DFT results

Nb4S4Ti (space group C2/m) by r2SCAN meta-GGA → crystal density 5.90 g/cm3, decomposition energy ΔEd (compound minus competing phases) 24 meV atom⁻¹, cohesive energy (E_coh) 5.81 eV per atom, total density of states (TDOS) at EF 0.41 per eV per atom
Ca7Pt3 (space group P63mc) by r2SCAN meta-GGA → crystal density 5.03 g/cm3, decomposition energy ΔEd (compound minus competing phases) 37 meV atom⁻¹, cohesive energy (E_coh) 3.90 eV per atom, total density of states (TDOS) at EF 0.50 per eV per atom
Pd2AuAs6 (space group Pca21) by r2SCAN meta-GGA → crystal density 8.37 g/cm3, cohesive energy (E_coh) 3.43 eV per atom, total density of states (TDOS) at EF 0.253 per eV per atom
Pd11Se10 (space group P4/mmm) by DFT (PBEsol) → crystal density 8.40 g/cm3, decomposition energy ΔEd (compound minus competing phases) 28 meV atom⁻¹, total density of states (TDOS) at EF 0.54 per eV per atom
Bi2C2Th3 (space group R-3m) by r²SCAN+D4 → crystal density 10.45 g/cm3, total density of states (TDOS) at EF 0.428 per eV per atom
Zn2W3O8 (space group P63mc) by r2SCAN meta-GGA → crystal density 9.32 g/cm3, decomposition energy ΔEd (compound minus competing phases) -8 meV atom⁻¹, cohesive energy (E_coh) 5.78 eV per atom
O14V13 (space group P-1) by r2SCAN meta-GGA → crystal density 5.46 g/cm3, decomposition energy ΔEd (compound minus competing phases) 43 meV atom⁻¹, cohesive energy (E_coh) 6.02 eV per atom, total density of states (TDOS) at EF 0.34 per eV per atom
LiMg9N20Zr10 (space group I-4) by r2SCAN meta-GGA → crystal density 5.15 g/cm3, decomposition energy ΔEd (compound minus competing phases) 32 meV atom⁻¹, cohesive energy (E_coh) 5.80 eV per atom, total density of states (TDOS) at EF 0.17 per eV per atom
In4PdRh3 (space group Im-3m) by r²SCAN+rVV10 → crystal density 11.01 g/cm3, decomposition energy ΔEd (compound minus competing phases) 18 meV atom⁻¹, cohesive energy (E_coh) 4.59 eV per atom, total density of states (TDOS) at EF 0.63 per eV per atom
PdPt4Te8 (space group P-3m1) by r²SCAN+rVV10 → crystal density 9.78 g/cm3, cohesive energy (E_coh) 4.13 eV per atom, total density of states (TDOS) at EF 0.479 per eV per atom
CCuNi3 (space group Pm-3m) by r2SCAN meta-GGA → crystal density 8.18 g/cm3, decomposition energy ΔEd (compound minus competing phases) 125 meV atom⁻¹, cohesive energy (E_coh) 4.96 eV per atom, total density of states (TDOS) at EF 0.55 per eV per atom
La2MgZrO6 (space group P21/c) by r2SCAN meta-GGA → crystal density 6.14 g/cm3, decomposition energy ΔEd (compound minus competing phases) 5 meV atom⁻¹, cohesive energy (E_coh) 6.83 eV per atom
MgBe2(PO4)2 (space group R3) by r2SCAN meta-GGA → crystal density 2.76 g/cm3, decomposition energy ΔEd (compound minus competing phases) 40 meV atom⁻¹, cohesive energy (E_coh) 5.70 eV per atom
F4MgSn (space group C2) by r²SCAN+rVV10 → crystal density 4.44 g/cm3, decomposition energy ΔEd (compound minus competing phases) 42 meV atom⁻¹, cohesive energy (E_coh) 4.57 eV per atom
EuHg7P16 (space group P-6m2) by r²SCAN+rVV10 → crystal density 6.59 g/cm3, decomposition energy ΔEd (compound minus competing phases) 108 meV atom⁻¹, cohesive energy (E_coh) 2.72 eV per atom, total density of states (TDOS) at EF 0.33 per eV per atom
La2Mg3O12Si3 (space group I41/acd) by r2SCAN meta-GGA → crystal density 4.52 g/cm3, decomposition energy ΔEd (compound minus competing phases) 68 meV atom⁻¹, cohesive energy (E_coh) 6.29 eV per atom
N3V2Zr (space group Immm) by r2SCAN meta-GGA → crystal density 6.35 g/cm3, decomposition energy ΔEd (compound minus competing phases) 86 meV atom⁻¹, cohesive energy (E_coh) 6.37 eV per atom, total density of states (TDOS) at EF 0.27 per eV per atom
CN2Re7 (space group Amm2) by r2SCAN meta-GGA → crystal density 18.96 g/cm3, decomposition energy ΔEd (compound minus competing phases) 3 meV atom⁻¹, cohesive energy (E_coh) 6.98 eV per atom, total density of states (TDOS) at EF 0.29 per eV per atom
Na2PdSe2 (space group Cmc21) by r²SCAN+rVV10 → crystal density 4.69 g/cm3, decomposition energy ΔEd (compound minus competing phases) -33 meV atom⁻¹, cohesive energy (E_coh) 3.36 eV per atom
BaGa4Se7 (space group Pc) by r²SCAN+rVV10 → crystal density 5.12 g/cm3, decomposition energy ΔEd (compound minus competing phases) 2 meV atom⁻¹, cohesive energy (E_coh) 3.80 eV per atom
L10 AgPd by r²SCAN+rVV10 → crystal density 11.32 g/cm3, decomposition energy ΔEd (compound minus competing phases) 17 meV atom⁻¹, cohesive energy (E_coh) 3.87 eV per atom, total density of states (TDOS) at EF 0.37 per eV per atom
As6O25Si5 (space group R-3) by r2SCAN meta-GGA → crystal density 3.47 g/cm3, decomposition energy ΔEd (compound minus competing phases) 32 meV atom⁻¹, cohesive energy (E_coh) 5.03 eV per atom
Cu2Ge3I4Te2 (space group P-3m1) by r2SCAN meta-GGA → crystal density 5.57 g/cm3, decomposition energy ΔEd (compound minus competing phases) 73 meV atom⁻¹, cohesive energy (E_coh) 2.78 eV per atom
Bi2Mn4Si (space group I4/mcm) by r2SCAN meta-GGA → crystal density 8.26 g/cm3, cohesive energy (E_coh) 3.21 eV per atom, total density of states (TDOS) at EF 0.508 per eV per atom